Computed values

Ir1 Ti1 in Cmcm, #63, (010) face, 4.1 Å film by DFT-PBEsol (remark: doubtful: the cells may differ in a second way, such as a distortion that only some of them made, so their differences needn't come from the stated change) -> density of states within about 0.4 eV of the Fermi level 0.952 states/eV per atom
L10 FeNi, (110) face, 8.7 Å film by DFT-PBEsol -> surface energy 2.74 J/m²
Cs2Li3GaO4 in Ibam, neutral Li vacancy (site 1 of 2), 40-atom cell by r2SCAN+D4 -> net spin moment of the cell 1 μB, largest spin moment on one atom 0.107 μB
F6 Rb3 Sb1 in R3, #146, Zn$_{\mathrm{Sb}}$, 1 in 4 by AM05 (remark: doubtful) -> net spin moment of the cell 0.000 μB, largest spin moment on one atom 0.000 μB
Hf1 Rh1 Zn2 in Cmm2, #35 by TM -> computed band gap 0.00 eV
Sn4 V6 Zr1 in C2/m, #12 by HSE03 -> density of states within about 0.4 eV of the Fermi level 0.396 states/eV per atom
Mo5 N3 W1 in P3m1, #156, neutral V$_{\mathrm{W}}$, 36-atom cell, from the pure elements by DFT-r2SCAN -> formation energy 1.76 eV
PtSeTe in C2/m, (010) surface, 8.0 Å film by mBEEF (remark: doubtful: it includes the strain energy of another functional's geometry) -> surface energy 0.81 J/m²